DFT results

r2SCAN+rVV10 predicts that YScO2(O2) (Cm) has a D_calc of 4.71 g cm⁻³, a signed distance to the hull of all other phases (positive above) of 65 meV/atom and an E_coh per atom of 6.53 eV/atom.

rev-vdW-DF2 predicts that Li3Pt2 (R-3m) has a magnetic moment per atom of 0.0 μB/atom.

DFT-HSE06 gives Ba2GeP2N6 (C2221) a computed minimum direct band gap of 4.60 eV.

DFT-r2SCAN gives Ta5Al3(100) (P-4m2) a surface energy of 2.5 J m-2.

r2SCAN with independent particles and r2SCANh's gap, at long wavelengths gives TiZnSb2 (I-42d) (gap: own, wavelength: 589, thickness: 500) a n(0) (IPA) of 3.97 and a static birefringence Δn (IPA) of 0.070.

DFT-r2SCAN predicts that CsAu3In6 (P-3m1) has an E_f of -0.3 eV/atom.

DFT-r2SCAN predicts that ReCuAl2(101) (P4/mmm) has a workfunction of 4.4 eV.

When CuGaS2 (chalcopyrite, I-42d) is measured, the density is 4.29 g/cm³. DFT-r2SCAN predicts that CuGaS2 (Pna21) has a D_calc of 4.40 g cm⁻³, a signed distance to the hull of all other phases (positive above) of 7 meV/atom and an E_coh per atom of 3.87 eV/atom.

Eliashberg theory (on r2SCAN's linear response, with PBEsol's spin-orbit correction) gives TaNi2B2 (I4/mmm) (spin-orbit: if heavy) a superconducting critical temperature Tc (isotropic Migdal–Eliashberg, r2SCAN, with any spin–orbit coupling correction) of 0.0 K, an anisotropic Eliashberg Tc (r2SCAN, with any spin-orbit correction) of 0.1 K, an EPC constant λ (r2SCAN, SOC-corrected where applicable) of 0.31, a logarithmic moment ω_log of the Eliashberg spectral function at the r2SCAN level, after any spin-orbit correction of 27.0 meV, a linear specific heat coefficient γel (r2SCAN, incl. any SOC correction) of 7.34 mJ/(mol K²) and a λep⟨(ħω)²⟩ in r²SCAN, including any correction for spin–orbit coupling of 461 meV².

HSE06 with spin-orbit coupling gives PbS2 (C2/c) a computed E_gap of 1.4 eV.

r2SCAN+rVV10 gives RbHfNOF6 (P3m1) an atomic volume of 15 A^3/atom.

DFT-r2SCAN gives Ca6La6ScGa6Al6Hf6SbO48(02-21) (R-3) a surface energy of 1.5 J m-2.

r2SCANh predicts that Zn3ZrTi2N6 (Cc) has a computed E_gap of 3.2 eV.

Boltzmann equation in PET-OMat, on a structure that the potential relaxed and DFT didn't gives NiPd4O5 (Ama2) (temperature: 300) an off-diagonal fraction κOD/κL at 300 K (phonon Boltzmann transport, MLFF) of 1.29 %, a Γ_4ph/Γ_total of heat-carrying modes (300 K, BTE, ML potential) of 10.9 %, a Λ at κ_cum/κL = 0.5 (MLP-based phonon BTE, 300 K) of 138.4 nm, an aa component of the lattice thermal conductivity tensor at 300 K (phonon Boltzmann equation, ML interatomic potential) of 47.64 W/(m K), a lattice thermal conductivity along the b axis at 300 K from the Boltzmann transport equation with a machine-learning potential of 35.83 W/(m K) and a lattice thermal conductivity along the c axis at 300 K (BTE, MLIP) of 44.57 W/(m K).

r2SCAN+rVV10 gives K2InAlSn4(110) (Cc) (remark: may be polar) a surface energy of 0.7 J m-2.

r2SCAN+rVV10 predicts that RbAlTe2 (I4/mcm) has a D_calc of 4.53 g cm⁻³, a signed distance to the hull of all other phases (positive above) of -86 meV/atom and an E_coh per atom of 3.36 eV/atom.

DFT-r2SCAN gives Ti4ON3 (Pm-3m) an electrical resistivity due to phonon scattering at 300 K in the direction of highest conductivity (r²SCAN plus any spin-orbit coupling correction) of 27.25 micro-ohm cm and a phonon-limited mass resistivity at 300 K of 148.3 μΩ cm g/cm³.

derived from Boltzmann transport at a constant relaxation time (r2SCAN's bands fitted to HSE06's, with spin-orbit coupling), and from Boltzmann transport with scattering in proportion to the density of states (r2SCAN's bands fitted to HSE06's, with spin-orbit coupling) predicts that Ba3GeO (Pm-3m) (temperature: 300, bands: hse06) has an undoped Seebeck coefficient at 300 K on which both scattering models agree of 0.0 μV/K.

DFT-r2SCAN gives SrBi4Si3O13 (P63) an E_f of -2.3 eV/atom.

DFT-r2SCAN predicts that BaHfSe3 (Pbca) has a magnetic moment per atom of 0.0 μB/atom.

DFT-r2SCAN predicts that Sc15Ru20In4Ga (I4/m) has a signed distance to the hull of all other phases (positive above) of 27 meV/atom, an E_coh per atom of 5.44 eV/atom and an electronic DOS g(EF) of 0.90 per eV per atom.

r2SCAN+rVV10 gives Tl2SiTe3 (P-1) an E_f of -0.2 eV/atom.

r2SCAN+rVV10 gives ZnSiAs2 (P-4m2) a G of 48 GPa and a Young's modulus (Y) of 119 GPa.

DFT-r2SCAN gives AuS (Cccm) a magnetic moment per atom of 0.0 μB/atom.